First-principles data

Calculations on the formation of 2 NH2* from N2H4* on Ru(10-15) with acac preadsorbed at an areal density of 1.8 nm⁻² (1.69 nm² cell, acac: acetylacetonate) with harmonic transition-state theory on RPBE//rev-vdW-DF2 (remark: any barrier to entering the layer is left out) yield a base-10 logarithm of the reaction probability per incident gas molecule at 300 °C, if not blocked by the layer of 0.0. Calculations on the decomposition of surface-bound MoO₂Br₂ to surface-bound MoOBr₂ and O on Mo(321) with 16.2 coadsorbed B atoms per nm² (lateral cell area: 1.11 nm²) with harmonic transition-state theory on RPBE//rev-vdW-DF2 (remark: the barrier may be too high, as the path starts above the reactants' lowest state; the surface itself rearranges; the layer rearranges into a higher form than its reference, and a lower one may exist; the search may have missed a lower arrangement of the layer; a lower path, on which other bonds change too, may exist; may be too fast, as any rise to the separated fragments isn't counted; further bonds break past the saddle) yield a log10 of the reactive uptake coefficient per gas-surface collision at T = 300 °C of -1.4. Calculations on the reaction Rh(EtCp)(cod)* → Rh(cyclo[CCH2CH2CHCHCH2CH2CH])(EtCp)* + H* on Rh(211) precovered with 1.1 (EtCp) per nm² (1.78 nm² cell, cod: 1,5-cyclooctadiene) with harmonic transition-state theory on optB88-vdW//rev-vdW-DF2 (remark: the same calculation in rev-vdW-DF2 missed its lab check on clean surfaces' barriers; DFT didn't follow the whole path; may be too fast, as any rise to the separated fragments isn't counted) yield a base-10 logarithm of the reaction probability per incident gas molecule at 300 °C, if not blocked by the layer of 0.0.